formula & space group & case & functional & remark & result \\
\hline
Ta8SeS3 & I4mm & at 12 GPa & r²SCAN+D3(BJ) & doubtful: the k-mesh, or the interpolation on it, may be too coarse & spectral reflectance at 589 nm 53.99 %; real part of the complex refractive index at 589 nm 3.150; imaginary refractive index (589 nm) 3.188 \\
Ta-Ir compound TaIr & Pm-3m, no. 221 & - & SCAN & - & spectral reflectance at 589 nm 75.17 %; real part of the complex refractive index at 589 nm 0.891; imaginary refractive index (589 nm) 3.283; real part of the complex refractive index at 193 nm 2.207; imaginary refractive index (193 nm) 2.535 \\
FeTlO3 (iron thallium oxide) & R-3, no. 148 & +2.25% shear strain between [1-100] and [11-20] & DFT-PBEsol & - & spectral reflectance at 589 nm 35.30 %; real part of the complex refractive index at 589 nm 2.576; imaginary refractive index (589 nm) 1.772; real part of the complex refractive index at 193 nm 1.484 \\
Cs3H2F & Cmcm, no. 63 & - & hybrid DFT (HSE06) & - & spectral reflectance at 589 nm 6.034 %; real part of the complex refractive index at 589 nm 1.651; imaginary refractive index (589 nm) 0.000; real part of the complex refractive index at 193 nm 1.645; imaginary refractive index (193 nm) 0.570 \\
Hf5VC6 (hafnium vanadium carbide) & C2/m, no. 12 & - & DFT-PBEsol & - & spectral reflectance at 589 nm 46.59 %; real part of the complex refractive index at 589 nm 3.614; real part of the complex refractive index at 193 nm 1.939 \\
B2 ScRh & Pm-3m, no. 221 & - & MGGAC & - & spectral reflectance at 589 nm 54.54 %; real part of the complex refractive index at 589 nm 1.661; imaginary refractive index (589 nm) 2.745; real part of the complex refractive index at 193 nm 1.146; imaginary refractive index (193 nm) 2.799 \\
Zr-Nb-Ga compound Zr4NbGa3 & I4/mmm, no. 139 & - & DFT (r2SCAN) & - & spectral reflectance at 589 nm 58.58 %; real part of the complex refractive index at 589 nm 4.237; imaginary refractive index (589 nm) 3.673; real part of the complex refractive index at 193 nm 1.224; imaginary refractive index (193 nm) 2.280 \\
HfTa2Pt2S10 (hafnium tantalum platinum sulfide) & C2/m, no. 12 & at 1.5 GPa & rev-vdW-DF2 & - & spectral reflectance at 589 nm 37.27 %; real part of the complex refractive index at 589 nm 3.149; imaginary refractive index (589 nm) 1.693; real part of the complex refractive index at 193 nm 2.223; imaginary refractive index (193 nm) 1.588 \\